DFT results

According to LAK on r2SCAN geometries, Be-substituted GaAlAs₂ (P-4m2, 6.25% of Ga atoms replaced, dopant density 6.8×10²⁰ cm⁻³) (neutral dopants arranged periodically in an ordered alloy, fixed undoped r2SCAN cell, without spin-orbit interaction) (remark: not checked against measurements) has a free holes per dopant of 1.

At the DFT-r2SCAN level, Zn-substituted GaAlAs₂ (P-4m2, 3.12% of Al atoms replaced, dopant density 3.4×10²⁰ cm⁻³) (neutral dopants arranged periodically in an ordered alloy, fixed undoped r2SCAN cell, without spin-orbit interaction) (remark: not checked against measurements) shows a free holes per dopant of 1.